DFT results

With DFT-r2SCAN, we obtain for Sc$_2$HfZr (space group Pmm2) a closest Sc–Zr contact distance of 3.08 Å and a closest Sc–Hf contact distance of 3.12 Å.
Calculations on HfSbTe (space group Immm) with r2SCAN+rVV10 yield a smallest antimony–antimony separation d$_{min}$ of 2.80 Å and a closest Hf–Te contact distance of 2.92 Å.
With DFT-r2SCAN, we obtain for Ca$_2$Pd$_2$Pt$_6$P (space group Amm2) a closest Pt–P contact distance of 2.19 Å, a closest Pd–P contact distance of 2.25 Å, a smallest platinum–platinum separation d$_{min}$ of 2.64 Å and a closest Ca–Pt contact distance of 3.01 Å.
Calculations on TiTaFe$_2$ (space group P4/mmm) with DFT-r2SCAN yield a closest Ti–Fe contact distance of 2.61 Å and a closest Ta–Fe contact distance of 2.62 Å.